We ran DFT-PBEsol on hexagonal CuAu$_5$ in P-62m and found that its logarithmic mean energy of the phonons that couple is 9.0 meV and its product of λ and the phonons' mean square energy is 27 meV².

When Cs3HgBr5 in I4/mcm is calculated with r2SCAN+rVV10, the lowest optical vibration at Γ is 18 cm⁻¹ and the highest vibration at Γ, with the longitudinal shift is 179 cm⁻¹.

When orthorhombic CsNbMoO$_6$ in Ima2 is calculated with DD-r2SCANH with spin-orbit coupling, the excess of the least direct gap over the band gap by DD-r2SCANH is 0.15 eV.

When trigonal AcBeSnH in P3m1 is calculated with DFT-r2SCAN, the net magnetic moment is 0.00 μB per atom.

We ran r2SCAN+rVV10 on cubic NiGeSe in P2$_1$3 and found that its calculated band gap is 0.00 eV.

When BaSi in Cmcm is calculated with r2SCAN+rVV10, the density is 4.42 g/cm³, the energy above competing phases is -27 meV/atom, the cohesive energy is 4.08 eV/atom and the states at Fermi level is 0.25 per eV per atom. In the lab, it shows a density of 4.433 g/cm³ (X-ray).

We ran DFT-HSE06 on monoclinic HgZnF$_4$ in P2/c and found that its calculated band gap is 3.83 eV.

When monoclinic TlAuCl$_4$ in C2/m is calculated with DFT-HSE06, the calculated band gap is 1.72 eV.

We ran DFT-r2SCAN on CsNdNb2O7 in Pmc21 (remark: 4f levels left out) and found that its calculated least direct gap is 3.04 eV.

We ran r2SCAN+rVV10 on hexagonal NaLiBa$_2$Bi$_2$ in P-6m2 and found that its formation energy is -0.97 eV per atom.

We ran DFT-HSE06 on monoclinic AgMgF$_5$ in P2$_1$/m and found that its calculated least direct gap is 3.56 eV.

We ran DFT-r2SCAN on orthorhombic TbRhO$_3$ in Pnma (remark: 4f moments left out) and found that its net magnetic moment is 0.00 μB per atom.